First-principles data

* stannite Cu2CdGeSe4 (I-42m), -1.2% biaxial strain in the (001) plane: PET-OMAD-S (machine-learned potential) lowest ω_opt(Γ) (< 0 if imaginary) 47.12 cm-1